Calculated properties

Calculations on tetragonal Cu4MnSe4 (copper manganese selenide) [I-42m] with DFT (LDA) yield a magnetic moment of 0.34 μB per atom.
With PET-MAD-S 1.6 (machine-learned potential), we obtain for a (110)-oriented surface of cubic thallium hexafluorogermanate (Tl2GeF6) [Fm-3m] (9.0 Å thick film) a surface energy of 0.19 J/m².
Calculations on a sheet of In3GaTe2Se2 [Pm] (2 layers) with PET-OMat-S+D3(BJ) (machine-learned potential) yield a cleavage energy of 0.31 J/m².
Calculations on a neutral Sc-on-Se antisite in YScSe2 [P-3m1] (36-atom cell) with hybrid DFT (HSE06) yield a density of states within about 0.4 eV of the Fermi level of 0.525 states/eV per atom.
With r2SCAN+rVV10, we obtain for the (001) surface of InGa2AlO6 [C2/c] (10.4 Å film) an electron affinity of 4.80 eV.
With DFT (r2SCAN), we obtain for a Sb substitutional on Si in monoclinic SiWO5 [C2/c] (1 of 4 replaced) a lattice constant a of 7.577 Å, a lattice constant b of 7.565 Å, a lattice constant c of 7.385 Å, a mean distance from the doped site to its 4 nearest neighbours of 1.939 Å and a change in volume per atom of 4.141 %.
With DFT (LDA), we obtain for Zr substituting for Ti in Ti2WGe2 [P4/mbm] (1 in 12) a density of states within about 0.4 eV of the Fermi level of 0.461 states/eV per atom.
With optB86b-vdW, we obtain for a (101)-oriented tetragonal Pd-Ni-Al compound PdNi2Al3 surface [P4/mmm] (5.5 Å thick film) (remark: doubtful: it includes the strain energy of another functional's geometry) a surface energy of 2.14 J/m².